Computed values

compound; space group; case; functional; remark; top optical phonon [cm-1]
YCd2AsO6; R3; -; GGA-PBEsol; without LO-TO splitting; 716
LuZn2SbSO5; P1; -; r²SCAN; without LO-TO splitting; 668
YSc3Cu4; P4/mmm; -; SevenNet-0 (machine-learned potential); without LO-TO splitting; 205
Mn5Al3; Im-3m; -; r²SCAN; without LO-TO splitting; 341
FrK2F3; P-3m1; +1.2% strain applied along the [0001] axis; HSE; without LO-TO splitting; 264
Hf2WPd; P4/mmm; +4.5% strain applied along the [110] axis; r²SCAN; without LO-TO splitting; 168
ordered Sn0.25Ge0.125Si0.625; P3m1; +1.6% (0001) biaxial strain, out-of-plane dimension fixed; r²SCAN; without LO-TO splitting; 453
ZrNbRe2; P4/mmm; [100]–[001] shear strain: +2.25%; PET-OMAD-S (machine-learned potential); without LO-TO splitting; 265
ordered Cd0.8Hg0.2Se; I-4m2; -; r²SCAN; without LO-TO splitting; 195
RhAsSe; P213; -; r²SCAN; without LO-TO splitting; 274
ScAgSSe; R3m; -; GAM; without LO-TO splitting; 299
Rb2HgGeSe4; I-42m; -0.5% biaxial strain in the (100) plane; r²SCAN; without LO-TO splitting; 269